Computed values

Q: What does r2SCAN meta-GGA give for rutile GeO2 (P4_2/mnm) (starting from orthorhombic Pnnm) (remark: doubtful: it includes the strain energy of another functional's geometry)?
A: The relative energy vs. the Pbcn polymorph is -36.29 meV per atom.